DFT results

rhombohedral Ti₈SiC₃ [R3̄m], -1.2% (101̄0) biaxial strain by DFT (PBEsol) -> electronic DOS in a window of about ±0.4 eV centered on the Fermi energy 0.689 states/eV per atom, strain energy per atom 3.069 meV per atom, average of the two in-plane principal stresses (tension taken as positive) -2.604 GPa
triclinic C₄H₂₀Cl₆Ir₂O₆ [P1̄], +1.6% (001) biaxial strain by r²SCAN+D3(BJ) -> strain energy per atom 0.381 meV per atom, average of the two in-plane principal stresses (tension taken as positive) 0.349 GPa
orthorhombic RuCr₃Mo₂Mn₂ [Pmmm], under an applied pressure of 9 GPa by BEEF-vdW (remark: doubtful) -> magnetization M 0.36 μB/atom
cubic AlNiTi₆ [Pm3̄], -1% (001) biaxial strain by HSE06 hybrid DFT -> electronic DOS in a window of about ±0.2 eV centered on the Fermi energy 0.756 states/eV per atom, strain energy per atom 1.986 meV per atom, average of the two in-plane principal stresses (tension taken as positive) -2.175 GPa